With DFT-HSE06, we obtain for Mg2AlBiO6 [R3] a calculated energy band gap of 3.26 eV.

Calculations on TiCuZnGa [Pmmm] (on the lattice of TiAuZnGa) with r2SCAN+rVV10 yield a calculated energy band gap of 0.00 eV.

With DFT-HSE06, we obtain for AgC2N3 [Pnma] a calculated energy band gap of 4.89 eV.

With optB88-vdW, we obtain for RuNiZnGa [F-43m] a calculated energy band gap of 0.00 eV.

Calculations on PbCd2Se3 [P3m1] with GW (G0W0 from r2SCAN) yield a calculated energy band gap of 1.70 eV.

Calculations on YSc2InN4 [P4/mmm] ((001) biaxial strain, ε = -1%) with DFT-HSE06 yield a calculated energy band gap of 1.26 eV.

With DFT-PBEsol, we obtain for Ba4AlGaTe8 [Pm] a calculated energy band gap of 0.00 eV.

Calculations on LaAg2GeSi [I4mm] (+2.4% (001) biaxial strain, out-of-plane dimension fixed) with DFT-HSE06 yield a calculated energy band gap of 0.00 eV.

With BEEF-vdW, we obtain for Hf3STe3Se2 [P1] (remark: doubtful: the gap is so narrow that the bands may be crossed or inverted) a calculated energy band gap of 0.12 eV.

Calculations on RbMg4PAs2 [P4/mmm] (keeping the CsMg4PAs2 lattice) with DFT-HSE06 yield a calculated energy band gap of 1.97 eV.

With TPSS, we obtain for Tl2HgSiSe4 [I-42m] (+3% (100) biaxial strain, out-of-plane dimension fixed) a calculated energy band gap of 1.13 eV.

With DFT-HSE06, we obtain for SrPtCuZn [R3m] (uniaxially strained by +1.6% along [1-100]) a calculated energy band gap of 0.00 eV.

With DFT-HSE06, we obtain for Ru2Cu2Co [Immm] (remark: doubtful: it relaxed to a cell whose proportions differ from the given one's by over 8%) a calculated energy band gap of 0.00 eV.

With DFT-HSE06, we obtain for ZnAl2SiN4 [I-42m] a calculated energy band gap of 4.52 eV.

With DD-r2SCANH+SOC, we obtain for ZnGa2SnN4 [I-42m] a calculated energy band gap of 2.15 eV.

Calculations on VMoS2Se2 [P-6m2] with r2SCAN+rVV10 yield a calculated energy band gap of 0.00 eV.